bilayer of α-In2Se3-type Ga2Te3 (fourfold side down) on α-In2Se3-type Ga2Te3 (fourfold side up) midway between AcBbA BaAcB and AcBbA CbBaC stacking, atomic planes listed from the bottom, A/B/C for anions and a/b/c for cations by optB86b-vdW (remark: not checked against measurements; rough, as the gap is nearly or fully closed; a layer's own planes slip at some shifts, so it may keep its form only by symmetry; sensitive to the choice of valence shells) → energy relative to AcBbA BaAcB stacking 17.77 meV per unit cell, van der Waals gap (distance between facing atomic planes) 3.545 Å